First-principles data

amorphous form of InGaZnO4, Ga atom (neighbours O at 1.83, 1.86 and 1.88 Å; H at 1.56 Å; nearest metal Ga at 2.93 Å; 1.56 Å from the defect) at an O vacancy holding one H (charge -1; as H on metal; the missing O was bonded to 1 In, 2 Ga and 1 Zn; nearest metals Ga at 1.5 Å, Zn at 1.7 Å, In at 2.4 Å, Ga at 2.5 Å and Ga at 2.9 Å) by LAK on r2SCAN geometries (remark: such values missed their lab check; a learned potential made the glass; it may ionize in a larger cell; metals trap two of the electrons, and in HSE06 such forms are almost never as stable as charge +1; the sign means little, as η is near 1) → C_Q(⁷¹Ga) 11.6 MHz, asymmetry parameter η of the electric field gradient tensor 1
a-InGaO (In:Ga = 1:5), Ga atom (with a share of the trapped electrons; neighbours O at 1.86, 1.89 and 1.90 Å; nearest metal In at 2.62 Å; 4.11 Å from the defect) at interstitial H (charge -1; as a hydroxyl; nearest metals Ga at 2.3 Å, Ga at 2.7 Å, Ga at 2.7 Å, Ga at 2.7 Å and In at 2.8 Å) by HSE06 on r2SCAN geometries (remark: such values missed their lab check; a learned potential made the glass; metals trap two of the electrons, and in HSE06 such forms are almost never as stable as charge +1; includes a lasting rearrangement of the glass) → C_Q(⁷¹Ga) 13.6 MHz, asymmetry parameter η of the electric field gradient tensor 0.82
amorphous mixed oxide of indium, gallium and zinc in the atomic proportions 1:1:2, Ga atom (bonded to 4 O and 1 H; to 5 O without the defect; 2.02 Å from the defect) at an O vacancy with one H 3.1 Å away (charge -1; as H on metal; the missing O was bonded to 1 In, 1 Ga and 2 Zn; the metals nearest to the vacant site are In at 1.7 Å, In at 2.1 Å, Zn at 2.2 Å, Ga at 2.7 Å and Zn at 3.2 Å) by DFT-r2SCAN (remark: such values missed their lab check; a learned potential made the glass; metals trap two of the electrons, and in HSE06 such forms are almost never as stable as charge +1; includes a lasting rearrangement of the glass) → C_Q(⁷¹Ga) -28.6 MHz, asymmetry parameter η of the electric field gradient tensor 0.89
amorphous mixed oxide of indium, gallium and zinc in the atomic proportions 3:2:1, Ga atom (with a share of the trapped electrons; neighbours O at 1.90, 1.92 and 2.12 Å; nearest metal Zn at 2.34 Å; 1.74 Å from the defect) at an O vacancy (charge 0; the missing O was bonded to 1 In, 1 Ga and 2 Zn; nearest metals Ga at 1.7 Å, Zn at 2.0 Å, In at 2.4 Å, Zn at 2.5 Å and Ga at 3.2 Å) by DFT-r2SCAN (remark: such values missed their lab check; a learned potential made the glass) → C_Q(⁷¹Ga) 30.1 MHz, asymmetry parameter η of the electric field gradient tensor 0.50
amorphous mixed oxide of indium, gallium and zinc in the atomic proportions 1:4:1, Ga atom (bonded to 4 O; 2.98 Å from the defect) at an O vacancy (charge +2; the missing O was bonded to 3 Ga; nearest metals Ga at 1.6 Å, Ga at 2.3 Å, Ga at 3.0 Å, Ga at 3.2 Å and Ga at 3.3 Å) by LAK on r2SCAN geometries (remark: such values missed their lab check; a learned potential made the glass; includes a lasting rearrangement of the glass) → C_Q(⁷¹Ga) 25.1 MHz
amorphous In-Ga-Zn oxide (In:Ga:Zn = 2:1:3), Ga atom (bonded to 4 O at 1.78 to 1.92 Å), defect-free, quenched sample 7 by r2SCAN with semicore states (remark: such values missed their lab check; a learned potential made the glass) → C_Q(⁷¹Ga) 20.2 MHz
amorphous form of Ga2O3, Ga atom (bonded to 4 O; 2.88 Å from the defect) at an O vacancy (charge +2; the missing O was bonded to 3 Ga; nearest metals Ga at 1.9 Å, Ga at 2.2 Å, Ga at 2.9 Å, Ga at 3.0 Å and Ga at 3.2 Å) by LAK on r2SCAN geometries (remark: such values missed their lab check; a learned potential made the glass; includes a lasting rearrangement of the glass) → C_Q(⁷¹Ga) -7.2 MHz
a-GaZnO (Ga:Zn = 5:1), Ga atom (bonded to 5 O at 1.90 to 1.96 Å) (the lower in coupling of 2 such), sample 4, generated by quenching, no defect introduced by r2SCAN with semicore states (remark: such values missed their lab check; a learned potential made the glass) → C_Q(⁷¹Ga) 5.7 MHz